Computed values

[PBEsol, fully quasi-harmonic] Ti2Ta (P6/mmm, No. 191): PBEsol orientation-averaged coefficient of linear thermal expansion α at room temperature in the full quasiharmonic approximation = 8.6 ×10⁻⁶ K⁻¹
[r2SCAN+rVV10] RbPb2IO6 (R3, No. 146): V/N = 15.8 Å³ per atom
[DFT-LDA] cadmium tin diphosphide chalcopyrite: theoretical density = 4.99 g cm⁻³; vs measured: density 4.85 g/cm³ (chalcopyrite, 298 K, X-ray)
[r2SCAN meta-GGA] Hg2InNbF6 (R3): V/N = 19.8 Å³ per atom
[PBEsol, harmonic] CsNaPO3F (P21/m, No. 11): PBEsol frequency of the lowest zone-center optical mode (imaginary given as negative) = 35 cm^-1, highest Γ-point phonon frequency without LO-TO splitting (PBEsol) = 1129 cm^-1, min ωph(q) over cell-doubling q (PBEsol, < 0 if imaginary) = 26 cm^-1, PBEsol frequency of the most unstable phonon mode (negative, or 0 if no mode is unstable) = 0 cm^-1, maximum phonon frequency (PBEsol) = 1180 cm^-1, average phonon wavenumber in GGA-PBEsol = 361 cm^-1
[the Bethe-Salpeter equation (on r2SCAN's bands)] AsOBr (P21, No. 4): lowest singlet exciton binding energy from the Bethe–Salpeter equation = 0.390 eV, energy offset ΔE of the lowest optically bright exciton from the lowest singlet state = 0.000 meV, total oscillator strength of the lowest bright exciton = 2.63 per nm³, lowest bright exciton oscillator strength for optimally polarised light = 7.9 per nm³, exciton singlet–triplet splitting = 327.0 meV
[DFT (PBEsol)] LaB2C4 (Cmmm, No. 65): PBEsol orientation-averaged coefficient of linear thermal expansion α at room temperature in the full quasiharmonic approximation = 4.1 ×10⁻⁶ K⁻¹, proportion of the expansion from γ > 0 modes offset by γ < 0 modes at room temperature in PBEsol = 6 %
[r2SCAN+D4] AuAsSe (Pca21, No. 29): calculated band-gap energy = 0.56 eV